DFT results

At the LDA level, PtPd3Ge2Si2 (space group Pm, no. 6) (at 6 GPa) shows a density of states N(E) averaged over approximately E_F ± 0.2 eV of 0.239 states/eV per atom.
At the r²SCAN+rVV10 level, HfTlAlP2 (space group P-4m2, no. 115) shows a density of states N(E) averaged over approximately E_F ± 0.2 eV of 0.730 states/eV per atom.
At the PBE level, CoAl5 (space group P2/m) (+2% biaxial strain in the (001) plane) shows a density of states N(E) averaged over approximately E_F ± 0.2 eV of 0.397 states/eV per atom, a strain energy per atom of 5.062 meV/atom and a mean in-plane normal stress in the tension-positive convention of 2.876 GPa.
At the PBEsol+D3(BJ) level, P (space group Cmce, no. 64) shows a density of states N(E) averaged over approximately E_F ± 0.2 eV of 0.052 states/eV per atom.
At the LAK level, ordered TaSi0.75Ge0.25 (space group Cmmm, no. 65) shows a density of states N(E) averaged over approximately E_F ± 0.2 eV of 0.366 states/eV per atom.
According to RPBE, YIrC2 (space group Amm2, no. 38) has a density of states N(E) averaged over approximately E_F ± 0.2 eV of 0.239 states/eV per atom and a mean carrier speed at the Fermi energy of 4.020 10⁵ m/s.
At the LDA level, CuGeSb2S5 (space group P3m1, no. 156) (+1% biaxial strain in the (0001) plane, other dimensions held) shows a density of states N(E) averaged over approximately E_F ± 0.2 eV of 0.452 states/eV per atom, a strain energy per atom of 1.946 meV/atom and a mean in-plane normal stress in the tension-positive convention of 1.492 GPa.
According to PBE, Ag2AuSn (space group Pmm2, no. 25) (on the lattice of Ag2CuSn) has a density of states N(E) averaged over approximately E_F ± 0.2 eV of 0.257 states/eV per atom.